First-principles data

Q: What does PBEsol give for CdBH5 [C2/c]?
A: The hole mass (harmonic mean over directions) is 0.835 m_e.

Q: What does r²SCAN give for Ag2 Ba1 Ge1 S1 Se3 [Cm, No. 8]?
A: The lattice constant a is 8.356 Å, the lattice constant b is 10.04 Å, the lattice constant c is 6.470 Å, the density is 5.527 g/cm³, the mean distance to the nearest neighbour is 2.508 Å and the β of the conventional cell is 129.7 °.

Q: What does r²SCAN give for As3 Ge2 Hg2 P1 [C2, No. 5] (-0.5% (001) biaxial strain)?
A: The energy relative to the unstrained cell is 0.532 meV/atom and the mean in-plane stress, positive in tension is -0.631 GPa.

Task: estimate the PBEsol result for Mg1 Mn1 Si1 [P4/nmm, No. 129] ([001] axis strained by +2.4%, remaining dimensions unchanged).
Answer: magnetic moment 0.59 μB per atom